Simulation summary

compound & symmetry & system & method & difference in total cell magnetic moment (with minus without one interstitial H atom) [Bohr magnetons] \\
\hline
Gd$_3$YO$_6$ & R-3 & hydrogen interstitial & DFT (r2SCAN) & 1 \\
Gd$_2$Be$_2$O$_5$ & C2/c & hydrogen interstitial & DFT (r2SCAN) & 1 \\